First-principles data

When Zn5S3Te2 (space group C2) (+1% uniaxial strain along [010]) is calculated with Stillinger-Weber (force field), the energy relative to the unstrained cell is 0.531 meV/atom and the uniaxial stress, positive in tension is 0.728 GPa.
We ran DFT (PBE) on WSr₂O₅ (space group Pnma, no. 62) (+1% equibiaxial strain in (001)) and found that its energy relative to the unstrained cell is 1.100 meV/atom and its mean in-plane stress, positive in tension is 1.383 GPa.